compound; symmetry; observed; method; result
C12H15NO6; P21; -; r2SCAN+rVV10 shifted to the HSE06 gap; "refractive index extrapolated to infinite wavelength 1.65; optical dielectric constant 2.72; index of refraction n for 589 nm light 1.68; static electronic birefringence 0.211; birefringence Δn at 589 nm 0.242; V-number 33"
CuFe(PO4)2; P21/m; -; r2SCAN+U shifted to the HSE06 gap; "refractive index extrapolated to infinite wavelength 2.26; optical dielectric constant 5.09; index of refraction n for 589 nm light 2.42; static electronic birefringence 0.746; birefringence Δn at 589 nm 1.283; lowest photon energy with direct absorption coefficient α_dir ≥ 1 μm⁻¹ 1.25 eV"
VRa3O5; I4/mcm, No. 140; -; r2SCAN+U shifted to the HSE06 gap; "refractive index extrapolated to infinite wavelength 1.94; optical dielectric constant 3.77; index of refraction n for 589 nm light 1.98; static electronic birefringence 0.008; birefringence Δn at 589 nm 0.004; lowest photon energy with direct absorption coefficient α_dir ≥ 1 μm⁻¹ 3.56 eV"
TiUAlO6; P-31c, No. 163; -; r2SCAN+U shifted to the HSE06 gap; "refractive index extrapolated to infinite wavelength 2.17; optical dielectric constant 4.69; index of refraction n for 589 nm light 2.23; static electronic birefringence 0.003; birefringence Δn at 589 nm 0.007; V-number 25"
UHg2Tl2I6; C2/m, No. 12; -; r2SCAN+rVV10 shifted to the HSE06 gap; "refractive index extrapolated to infinite wavelength 2.28; optical dielectric constant 5.19; index of refraction n for 589 nm light 2.64; static electronic birefringence 0.171; birefringence Δn at 589 nm 0.404; lowest photon energy with direct absorption coefficient α_dir ≥ 1 μm⁻¹ 1.92 eV"
Mg30CoFeO32; P4/mmm; -; r2SCAN+U shifted to the HSE06 gap; "refractive index extrapolated to infinite wavelength 1.73; optical dielectric constant 2.98; index of refraction n for 589 nm light 1.75; static electronic birefringence 0.010; birefringence Δn at 589 nm 0.012; V-number 56"
GaBiTe2; R-3m, No. 166; -; r2SCAN+rVV10 shifted to the HSE06 gap; "refractive index extrapolated to infinite wavelength 7.61; optical dielectric constant 57.9; index of refraction n for 589 nm light 2.76; static electronic birefringence 0.450; birefringence Δn at 589 nm 0.597; lowest photon energy with direct absorption coefficient α_dir ≥ 1 μm⁻¹ 0.47 eV"
Ho2Na3SbSe6; C2/m, No. 12; -; r2SCAN+rVV10 shifted to the HSE06 gap; "refractive index extrapolated to infinite wavelength 2.66; optical dielectric constant 7.08; index of refraction n for 589 nm light 2.94; static electronic birefringence 0.213; birefringence Δn at 589 nm 0.317; V-number 6.6"
In2S3 (indium sulfide); C2/m, No. 12; "In2S3 (β, I41/amd): electronic permittivity = 6.5 (300 K, n-type); In2S3 (γ, P-3m1): refractive index = 3.06 (300 K, As-doped)"; r2SCAN shifted to the HSE06 gap; "refractive index extrapolated to infinite wavelength 2.54; optical dielectric constant 6.43; index of refraction n for 589 nm light 2.77; static electronic birefringence 0.030; birefringence Δn at 589 nm 0.125; lowest photon energy with direct absorption coefficient α_dir ≥ 1 μm⁻¹ 1.79 eV"
K2TbErSe4; P2/m; -; r2SCAN+rVV10 shifted to the HSE06 gap; "refractive index extrapolated to infinite wavelength 2.28; optical dielectric constant 5.22; index of refraction n for 589 nm light 2.43; static electronic birefringence 0.125; birefringence Δn at 589 nm 0.173; lowest photon energy with direct absorption coefficient α_dir ≥ 1 μm⁻¹ 3.50 eV"
OsMg2Li3O6; C2/m, No. 12; -; r2SCAN shifted to the HSE06 gap; "refractive index extrapolated to infinite wavelength 2.01; optical dielectric constant 4.02; index of refraction n for 589 nm light 2.09; static electronic birefringence 0.095; birefringence Δn at 589 nm 0.131; V-number 13"
C20H22O4; C2, No. 5; -; r2SCAN+rVV10 shifted to the HSE06 gap; "refractive index extrapolated to infinite wavelength 1.76; optical dielectric constant 3.09; index of refraction n for 589 nm light 1.83; static electronic birefringence 0.318; birefringence Δn at 589 nm 0.384; V-number 13"